Computed values

Task: estimate the r2SCAN meta-GGA result for Sr_Ca (14-fold site) in Ca9Sn3O2 (#164) (substitution level 1/18).
Answer: calculated largest gap near E_F 0.300 eV and calculated E_LUMO − E_HOMO 0.300 eV

Task: estimate the r2SCAN meta-GGA result for neutral Sn_Sc in Sc6Sn2O (#164) (supercell of 27 atoms) (remark: doubtful: the result may have an error that comes from the set-up or the analysis).
Answer: average outward breathing displacement of the defect's nearest neighbours 0.256 Å

Q: What does HISS+SOC give for a (110)-oriented surface of half-Heusler LiZnAs (12.5 Å thick layer)?
A: The electron affinity (EA) is 2.68 eV.

Q: What does r2SCAN meta-GGA give for the (100) surface of CsAlH2 (Cmcm) (11.9 Å film)?
A: The electron affinity (EA) is 1.42 eV.

Task: estimate the SCAN+rVV10 result for a (010)-oriented surface of Ag2InSe2S (#9) (18.7 Å thick layer).
Answer: density of states N(E) averaged over approximately E_F ± 0.2 eV 0.620 states/eV per atom

Q: What does r2SCAN meta-GGA give for a (110)-oriented surface of HfZrAg (#107) (9.0 Å thick layer)?
A: The density of states N(E) averaged over approximately E_F ± 0.2 eV is 1.169 states/eV per atom.

Task: estimate the SevenNet-l3i5 (machine-learned potential) result for a (001)-oriented surface of LuBiO4 (#13) (10.8 Å thick layer) (remark: doubtful).
Answer: surface energy 0.90 J m⁻²

Task: estimate the r2SCAN meta-GGA result for Sc6GeS5 (#12).
Answer: volume per atom 18.3 Å³/atom

Task: estimate the HSE06 hybrid DFT result for a (100)-oriented surface of HfTi2Ga2 (#127) (14.4 Å thick layer).
Answer: calculated E_g 0.00 eV

Q: What does PET-OMat-S (machine-learned potential) give for a (11-20)-oriented surface of Mg4IrPtAl2 (#187) (6.5 Å thick layer)?
A: The surface energy is 1.18 J m⁻².

Task: estimate the HISS result for Mg3Au (#157).
Answer: density of states N(E) averaged over approximately E_F ± 0.4 eV 0.237 states/eV per atom

Q: What does DFT-LDA give for a neutral Sc-on-In antisite in ScPd2In2 (P-3m1) (30-atom cell, from the pure elements) (remark: doubtful: it includes the strain energy of another functional's geometry)?
A: The E_f is -0.27 eV.

Q: What does DFT (PBEsol) give for Ge_Al (next to 2 Co, 2 Ni and 4 Pt) in CoPt3Ni2Al6 (#12) (substitution level 1/12) (remark: not the ground state)?
A: The energy of substitution is 1.54 eV.

Task: estimate the r²SCAN+D3(BJ) result for neutral Se_Al (site 1 of 2) in ZnAl2SeTe3 (#1) (35-atom simulation cell, with respect to the elemental phases) (remark: doubtful: it includes the strain energy of another functional's geometry).
Answer: E_f 3.25 eV

Task: estimate the HSE06 hybrid DFT result for the (100) surface of Ni8Cu3 (C2/m) (11.3 Å film).
Answer: magnetic moment per atom 0.63 μB/atom

Task: estimate the HSE12s result for Ca2PdAu3In2 (#156).
Answer: density of states N(E) averaged over approximately E_F ± 0.4 eV 0.380 states/eV per atom

Task: estimate the HSE06 hybrid DFT result for a (010)-oriented surface of CsRbTlBi (#44) (12.5 Å thick layer).
Answer: electron affinity (EA) 1.63 eV

Q: What does r²SCAN+SOC give for a (11-20)-oriented surface of Sc2SbS (#160) (3.7 Å thick layer)?
A: The calculated E_g is 0.00 eV.

Task: estimate the HSE06 hybrid DFT result for a (110)-oriented surface of Lu2Zr2O7 (#12) (10.9 Å thick layer).
Answer: calculated minimum direct band gap 5.024 eV

Task: estimate the r²SCAN+rVV10 result for a (010)-oriented surface of CsTlTeSe2 (#12) (5.4 Å thick layer).
Answer: ionisation energy 3.91 eV

Task: estimate the r²SCAN+SOC result for a (010)-oriented surface of Fe5As (#65) (5.9 Å thick layer) (remark: doubtful: it includes the strain energy of another functional's geometry).
Answer: surface energy 2.84 J m⁻²

Q: What does optB88-vdW give for Zn_Al (site 2 of 2) in V12Al3Ge (#47) (substitution level 1/6)?
A: The density of states N(E) averaged over approximately E_F ± 0.4 eV is 1.360 states/eV per atom.

Task: estimate the rev-vdW-DF2 result for neutral Se_Mo (site 2 of 3) in TaMo3S3Se5 (#156) (supercell of 36 atoms).
Answer: average outward breathing displacement of the defect's nearest neighbours 0.158 Å and displacement d_max of the most displaced host atom 0.207 Å

Task: estimate the DFT-LDA result for Sc15Mo3N16F2 (#5) (pair in the middle configuration) (remark: doubtful: it includes the strain energy of another functional's geometry).
Answer: pair interaction energy (negative = attractive) 0.771 eV